At the PW91 level, TaWSi4 (#12) shows a N(E) within ~0.2 eV of EF of 0.240 states/eV per atom.
According to PBE, C substituting for N (next to 1 Al and 5 Ga) in Ga3AlN4 (Cmmm) (6.25% C) has a calculated E_LUMO − E_HOMO of 0.000 eV.